| Formula | Space group | System | Functional | Remark | Result |
|---|---|---|---|---|---|
| CdBiP | I2₁2₁2₁ | - | WC | - | density of states within about 0.2 eV of the Fermi level 0.042 states/eV per atom |
| V₂Mn | I4/mmm | -1% (110) biaxial strain | HISS | - | density of states within about 0.2 eV of the Fermi level 0.346 states/eV per atom; mean Fermi velocity 5.785 10⁵ m/s; energy relative to the unstrained cell 3.395 meV/atom; mean in-plane stress, positive in tension -4.646 GPa |
| TiAlTa₂C₄ | P2/m | - | r2SCAN+D3(BJ)+SOC | - | density of states within about 0.2 eV of the Fermi level 0.191 states/eV per atom |
| AuCu₂SbS₄ | I-42m | - | DFT (r2SCAN) | - | density of states within about 0.2 eV of the Fermi level 0.087 states/eV per atom |
| AlAuOSe | Cmme | - | hybrid DFT (HSE06) | - | density of states within about 0.2 eV of the Fermi level 0.069 states/eV per atom |
| B₅P₃NSb | R3m | - | DFT (PBEsol) | - | density of states within about 0.2 eV of the Fermi level 0.089 states/eV per atom |
| CsKAl2Pb2 | P4mm | on the lattice of CsKIn2Pb2 | AM05 | doubtful | density of states within about 0.2 eV of the Fermi level 0.363 states/eV per atom |
| nickel arsenic sulfide | Pmn2₁ | - | DFT (PBEsol) | - | density of states within about 0.2 eV of the Fermi level 0.589 states/eV per atom; shear modulus (Hill average) 57.02 GPa; Young's modulus (Hill average) 149.3 GPa; Drude plasma energy (mean over directions) 4.162 eV; resistivity times mean free path, ρλ (mean over directions) 11.99 10⁻¹⁶ Ω m²; Poisson's ratio (Hill average) 0.309 |